| formula | space group | system | theory | remark | result |
|---|---|---|---|---|---|
| Mg₂AuSn | P4/mmm | - | GGA-PBEsol | - | near-Fermi-level density of states (DOS, window half-width ≈ 0.4 eV) 0.333 states/eV per atom |
| BaPdZn2 | R3m | Hg substituting for Zn (site 2 of 2), 1 in 16 | r²SCAN | - | substitutional energy -0.1 eV |
| Fe₂Al₃(001) surface | I4/mmm | 14.2 Å thick film | GGA-PBEsol | - | electron work function 3.3 eV |
| UB₂C | R-3m | substitutional sulfur on the carbon site (S(C)), 1/6 substitution | HSE06 | doubtful: it includes the strain energy of another functional's geometry | substitutional energy 1.2 eV |
| ordered Ga₀.₈Al₀.₂As₀.₂Sb₀.₈ | Cm | neutral antimony antisite on the gallium site (Sb(Ga)) (site 2 of 4), relative to the pure elements, supercell of 30 atoms | r²SCAN | - | energy of formation 2.2 eV |
| Nb2Pt | - | (101) film, about 12 Å thick, with V for the outermost Nb | HSE06 | - | electron work function 4.2 eV |
| RbNa₂P | Pmmn | - | LDA | doubtful: it includes the strain energy of another functional's geometry | ΔHf -0.3 eV atom⁻¹ |
| BaSr₈Ca₄(100) surface | I4/m | 22.1 Å thick film | r²SCAN | - | average distance from each atom to its closest neighbor 4.080 Å; distance between the top and bottom atomic planes of the slab 21.87 Å; shortest interatomic distance 3.959 Å |
| Ca₂CoPt₃Si₄ | P-4m2 | neutral calcium interstitial (Caᵢ), relative to the pure elements, supercell of 30 atoms | HSE06 | doubtful: it includes the strain energy of another functional's geometry | energy of formation 3.2 eV |
| ε-iron carbide | - | - | MS-B86bl | - | near-Fermi-level density of states (DOS, window half-width ≈ 0.4 eV) 0.680 states/eV per atom; spin polarization near the Fermi level -36.81 %; largest local magnetic moment (spin contribution) 2.241 μB |
| hexagonal tungsten disilicide | P6₂22 | substitutional rhodium on the tungsten site (Rh(W)), 1/9 substitution | MS-B86bl | - | calculated occupied-unoccupied gap 0.000 eV |
| Ti₄SiC₂Sb | P-6m2 | neutral titanium antisite on the antimony site (Ti(Sb)), relative to the pure elements, supercell of 32 atoms | rev-vdW-DF2 | doubtful: it includes the strain energy of another functional's geometry | energy of formation 0.4 eV |
| Ir5In3 | Cmmm | neutral Ir vacancy (site 2 of 3), 32-atom cell, In-rich | PET-OMat-S (machine-learned potential) | - | energy of formation 0.3 eV |
| NiAgAl₃(11-20) surface | R3m | 4.2 Å thick film | LDA | doubtful: it includes the strain energy of another functional's geometry | E_surf 1.4 J/m2 |
| AcZn2VN4 | I-42m | - | SevenNet-0 (machine-learned potential) | - | C44 43.59 GPa; VRH Poisson's ratio 0.357; isotropic aggregate VP 4.870 km/s; shear sound speed (polycrystalline) 2.297 km/s; θD from the mean sound velocity 324.8 K |
| Y₂SiSe(10-10) surface | R-3m | 4.7 Å thick film | r2SCAN+D3(BJ) | - | electron work function 3.5 eV |
| Sc₂Ge₂Te₅ | Cm | - | optPBE-vdW | - | hole conductivity effective mass (directional harmonic mean) 0.212 m0 |
| K₂CuIrH₆ | P-3m1 | - | MACE-MPA-0 (machine-learned potential) | - | arithmetic mean of the Voigt and Reuss shear moduli 12.15 GPa; Hill-averaged Young's modulus 31.60 GPa; C11 38.25 GPa; C12 14.87 GPa; C13 2.06 GPa; C33 151.9 GPa |
| HfZrTiS₃Se₃ | Cm | - | rev-vdW-DF2 | - | V/N 22 Å3/atom |
| Pd₄Te | P-42₁c | - | MACE-MPA-0 (machine-learned potential) | - | ΔHf -0.2 eV atom⁻¹ |
| ordered ScTa₀.₇₅Nb₀.₂₅O₄ | C2 | - | r²SCAN | - | average nearest-neighbor distance around Ta (CN = 6) 2.011 Å; average nearest-neighbor distance around Nb (CN = 6) 2.015 Å |
| Mg₂AgGaSe₃S | Cm | - | GGA-PBEsol | - | ΔHf -0.8 eV atom⁻¹ |
| Pt₃SSe₂Te₃ | Cm | neutral selenium antisite on the tellurium site (Se(Te)) (site 1 of 3), simulation box of 27 atoms | LDA | - | near-Fermi-level density of states (DOS, window half-width ≈ 0.4 eV) 0.320 states/eV per atom |
| Ag₂TeSeS | Cm | - | GGA-PBEsol | - | near-Fermi-level density of states (DOS, window half-width ≈ 0.4 eV) 0.381 states/eV per atom; mixing energy relative to Ag₂Te₂S and Ag₂Se₂S in the C2/m structure -0.888 meV per atom |